Simulation summary

DFT-r2SCAN gives Al$_{4}$NPAs$_{2}$ (P-42m) (+1% biaxial strain in the (001) plane) (remark: without LO-TO splitting) a highest phonon wavenumber at q = 0 (without LO–TO splitting) of 495 cm⁻¹.